[DFT-PBEsol] Si(001)-2×1 with adsorbed H on all spectator sites, band of the bend of GeH bonded to Ge and Si (the lower in wavenumber of 2 such; one mode per cell) at the reacting site after the step GeH3* → GeH* + H2(g) (at the two atoms of one dimer (Ge-GeH3 and Ge-H)), A_cell = 2.4 nm² (remark: the product may have lower forms): harmonic wavenumber = 473 cm-1
[DFT-PBEsol] OH-terminated α-cristobalite SiO₂(101) with 4.9 single Si-OH groups per nm², band of the bend of OH bonded to Si (the 2nd highest in wavenumber of 3 such; one mode per cell) at the reacting site after the step O-H* + HfCp(NMe2)3 → O-Hf(C5H5)(NMe2)2* + HNMe2, A_cell = 1.6 nm² (remark: such values missed their lab check in r2SCAN+rVV10; the product may have lower forms): harmonic wavenumber = 1095 cm-1